Calculated properties

Task: estimate the r2SCAN+U result for RbCr(CO3)2 (R-3).
Answer: magnetization 0.27 T

Q: What does r2SCAN give for Y2Co5Ni12 (R-3m)?
A: The magnetization is 0.76 T and the spin polarization P at the Fermi energy is -63 %.

Q: What does r2SCAN+rVV10 give for Rb2HgNbBr6 (R-3m)?
A: The magnetization is 0.028 T.

Q: What does r2SCAN give for Y6CoSn2 (Imm2)?
A: The magnetization is 0.10 T and the spin polarization P at the Fermi energy is 65 %.

Q: What does r2SCAN+U give for ZnVO3 (P-1)?
A: The magnetization is 0.17 T.

Q: What does r2SCAN+U give for Ca2MnAlO6 (P2_1/c)?
A: The magnetization is 0.45 T and the spin polarization P at the Fermi energy is -100 %.

Task: estimate the r2SCAN result for HfTi5In7 (Imm2).
Answer: magnetization 0.18 T and spin polarization P at the Fermi energy -1 %

Task: estimate the r2SCAN result for VMn2Ir (Fm-3m).
Answer: magnetization 0.89 T and spin polarization P at the Fermi energy 43 %

Q: What does r2SCAN give for CrNi15Cu4 (P4/mmm)?
A: The magnetization is 0.41 T and the spin polarization P at the Fermi energy is -51 %.

Task: estimate the r2SCAN+U result for Ge3MoF9 (Cc).
Answer: magnetization 0.16 T

Task: estimate the r2SCAN result for YMn6Sn6 (P6/mmm).
Answer: magnetization 0.95 T and spin polarization P at the Fermi energy -39 %

Q: What does r2SCAN give for gamma2-Mn5Al8?
A: The magnetization is 0.23 T and the spin polarization P at the Fermi energy is -19 %.